## Ta<sub>2</sub>WMo<sub>6</sub>, (100) thin film, about 12 Å thick (on the ordered crystal's own axes), with Co for the outermost Mo
HISS+SOC results
work function: 4.55 eV

## BaPt<sub>2</sub>In (P6<sub>3</sub>/mmc), (11-20)-oriented surface, 11.6 Å film
r²SCAN+SOC results
work function: 3.26 eV

## Ga<sub>5</sub>Ge (Cmmm), (010)-oriented surface, 11.9 Å film
DFT-r2SCAN results
work function: 4.43 eV

## Mg<sub>8</sub>Ga (I4/mmm), (001)-oriented surface, 8.8 Å film
DFT-HSE06 results
work function: 3.62 eV